Computed values

Within hybrid DFT (HSE06), orthorhombic Mo3Nb2Ta (010) (Cmmm, #65) (6.9 Å film) is found to have a work function of 4.84 eV.

Within hybrid DFT (HSE06), the point defect Zr_Ba^{0} (site 2 of 2) in trigonal Ba3O9TaZr2 (P-3m1, #164) (30-atom cell) is found to have a density of states N(E) averaged over approximately EF ± 0.4 eV of 0.228 states/eV per atom.

A freestanding sheet of monoclinic Hf2S10Sn2Zr (Cm, #8) (2 layers) was studied in rVV10, where its ionization potential (IP) equals 6.69 eV.

Lu substituting for Ba in rhombohedral BaTiO3 (R3m) (1 in 9) was studied in DFT-PBEsol, where its ΔE_sub equals 0.21 eV.

Within r2SCAN+D3(BJ), a neutral O interstitial in Hf3TaSe8 (P-3m1) (36-atom cell) is found to have a maximum atomic displacement in the host lattice of 2.455 angstrom.

Within hybrid DFT (HSE06), the point defect V_Rh^{0} in cubic AuCuRhZn (F-43m, #216) (32-atom cell, from the pure elements) (remark: doubtful: it includes the strain energy of another functional's geometry) is found to have a formation energy of 0.96 eV.

The (100) surface of BaPdAlSi2 (I-4m2) (8.6 Å film) was studied in r2SCAN+rVV10 (remark: doubtful: it includes the strain energy of another functional's geometry), where its surface formation energy equals 1.09 J/m^2.

A freestanding sheet of At3La was studied in HISS, where its calculated widest band gap in the vicinity of the Fermi level equals 2.910 eV and its calculated occupied-unoccupied gap equals 2.910 eV.

monoclinic HgMg2Se3 (Cc, #9) was studied in DFT (r2SCAN), where its ΔEf equals -1.05 eV/atom.

tetragonal Hf5Rh4Ru (110) (P4/mmm, #123) (7.0 Å film) was studied in hybrid DFT (HSE06), where its work function equals 4.20 eV.

The point defect Bi_Sn (site 4 of 6) in monoclinic ordered Sn0.5Ge0.25Si0.25 (Pm, #6) (1 in 12) was studied in r2SCAN+D3(BJ), where its density of states N(E) averaged over approximately EF ± 0.4 eV equals 0.148 states/eV per atom.

The point defect Zr_Ti (site 4 of 4) in monoclinic ordered Hf0.125Ti0.875N (C2/m, #12) (1 in 21) was studied in hybrid DFT (HSE06) (remark: doubtful: the cells may differ in a second way, such as a distortion that only some of them made, so their differences needn't come from the stated change), where its ΔE_sub equals 0.31 eV.